Compound & Case & Theory & Remark & Average Bader effective charge of introduced Br bonded to 2 Rh, at least one at a height exceeding 0.6 Å above that Br [e] & ⟨d(Br–Rh)⟩ for added Br with 2-fold Rh coordination and at least one bonded Rh more than 0.6 Å above it [Å] \\
\hline
initially bare Rh(111), after adsorbing 12.1 Br per nm² & 0.75 nm² cell & r²SCAN+rVV10 & a rebuilt layer, which a real surface needn't reach; r2SCAN+rVV10's magnetism here may be an artefact & -0.21 & 2.440 \\